[r²SCAN+U] cesium potassium molybdenum fluoride Cs2KMoF6 (Fm-3m): electrons per atom (filled shells, Cs 5p) = 6.0, band centre from the valence band top (filled shells, Cs 5p) = -7.56 eV, electrons per atom (filled shells, K 3p) = 6.0, band centre from the valence band top (filled shells, K 3p) = -12.15 eV, electrons per atom (filled shells, Mo 4d) = 3.9, band centre from the valence band top (filled shells, Mo 4d) = -2.38 eV
[r2SCAN] yttrium nickel silicide Y3Ni4Si4 (Immm): electrons per atom (filled shells, Y 4d) = 2.1, band centre from the Fermi level (filled shells, Y 4d) = -2.61 eV, electrons per atom (filled shells, Ni 3d) = 8.9, band centre from the Fermi level (filled shells, Ni 3d) = -2.16 eV, electrons per atom (filled shells, Si 3p) = 3.1, band centre from the Fermi level (filled shells, Si 3p) = -3.16 eV